crystal & symmetry & case & method & result \\
\hline
W3Ge4 & I4/mmm & - & r2SCAN & E$_{form}$ 0.1 eV per atom \\
radium phosphide RaP$_{8}$ & P$\bar{1}$ & (011) surface & r2SCAN & surface energy per unit area 0.6 J/m² \\
nickel palladium telluride NiPdTe & Pnma & (210) surface, no spin & r2SCAN & WF 4.6 eV \\
intermetallic MnCo$_{2}$Al$_{4}$(101) slab & P4/mmm & - & r2SCAN & surface energy per unit area 1.9 J/m² \\
α-zinc pyrovanadate & C2/c & - & HSE06 & computed direct band gap 4.16 eV \\
V$_{2}$GeC MAX phase & - & - & r2SCAN & shear modulus μ 108 GPa; E 273 GPa \\
NdRhCu & Pnma & (001) surface & r2SCAN & WF 2.9 eV \\
yttrium iridium germanide Y$_{4}$Ir$_{7}$Ge$_{6}$ & Im$\bar{3}$m & - & r2SCAN & D$_{calc}$ 12.15 g/cm³; E$_{hull}$ (compound itself excluded from the hull) -71 meV/atom; crystal binding energy relative to isolated atoms 6.21 eV per atom; electronic density of states at the Fermi level N(E$_{F}$) 0.30 per eV per atom \\
perovskite strontium cerium oxide & - & - & Boltzmann equation in r2SCAN & mean relative phonon linewidth at 600 K (BTE, r2SCAN) 12.20 % \\
hafnium molybdenum antimonide HfMoSb$_{4}$ & Cm & (40$\bar{1}$) surface & LDA & surface energy per unit area 1.1 J/m² \\
zirconium tin boride Zr$_{5}$Sn$_{3}$B & P6$_{3}$/mcm & - & r2SCAN & volume per atom 21 Å³/atom \\
BiSeCl (bismuth selenide chloride) & Pnma & - & HSE06+D3 & computed band gap E$_{g}$ 2.5 eV \\